Simulation summary

Crystal; System; Theory; Result
bare MgO(100); recoil ejection of O from the surface, kick 50° from the outward normal at a random open azimuth to the O atom, which has 5 O-Mg bonds to the surface and is outermost, 1.41 nm² cell at 0 K, one trajectory after a recoil of 13.41 eV; r2SCAN molecular dynamics; "displacement of O along the outward surface normal after 6.56 fs 0.53 Å; displacement of O along the outward surface normal after 13.24 fs 1.05 Å; displacement of O along the outward surface normal after 19.88 fs 1.56 Å; displacement of O along the outward surface normal after 26.22 fs 2.01 Å; displacement of O along the outward surface normal after 34.51 fs 2.52 Å; displacement of O along the outward surface normal after 43.84 fs 3.02 Å"
adsorbate-free rutile SnO2(110); recoil ejection of O from the surface, PKA: outermost O, 2 O-Sn bonds to the surface, recoil energy 7.515 eV at polar angle 50° from the outward normal, random unblocked azimuth, 1.29 nm² cell, 0 K, single MD trajectory; r2SCAN molecular dynamics; "displacement of O along the outward surface normal after 9.06 fs 0.52 Å; displacement of O along the outward surface normal after 20.76 fs 1.01 Å; displacement of O along the outward surface normal after 39.56 fs 1.53 Å; displacement of O along the outward surface normal after 63.69 fs 2.02 Å; displacement of O along the outward surface normal after 93.25 fs 2.53 Å"
reconstructed β-Ga2O3(010) without any termination; recoil ejection of O from the surface, O atom 1.53 Å below the topmost atom, with 3 O-Ga bonds to the surface, 8.658 eV recoil along the outward surface normal, 1.37 nm² cell, 0 K, single trajectory; r2SCAN molecular dynamics; "displacement of O along the outward surface normal after 5.49 fs 0.53 Å; displacement of O along the outward surface normal after 12.27 fs 1.03 Å; displacement of O along the outward surface normal after 21.73 fs 1.50 Å; displacement of O along the outward surface normal after 36.92 fs 2.04 Å; displacement of O along the outward surface normal after 56.79 fs 2.57 Å; displacement of O along the outward surface normal after 77.79 fs 3.02 Å"